First-principles data

| Compound | Space group | Functional | Result |
|---|---|---|---|
| B1 P1 Si2 | No. 122 | PBEsol+D3 | calculated bandgap 0.2 eV |
| Mo3 N4 Ti1 | No. 194 | DFT (r2SCAN) | DOS within ~0.4 eV of EF 0.446 states/eV per atom |